Computed values

With vdW-DF-C09, we obtain for SrHfO$_2$ (space group R3m, rhombohedral) (remark: doubtful) a hole mass (harmonic mean over directions) of 1.612 m_e.

With rVV10, we obtain for MgCdPb$_2$O$_4$ (space group I4mm, tetragonal) (remark: doubtful: the gap is so narrow that the bands may be inverted) a hole mass (harmonic mean over directions) of 1.146 m_e.

Calculations on InAl$_2$N$_3$ (space group Cmc2$_1$, orthorhombic) with GGA-PBE yield a hole mass (harmonic mean over directions) of 0.613 m_e.

Calculations on Zr$_2$GeSiO$_8$ (space group Cmm2, orthorhombic) with mBJ yield a hole mass (harmonic mean over directions) of 2.529 m_e.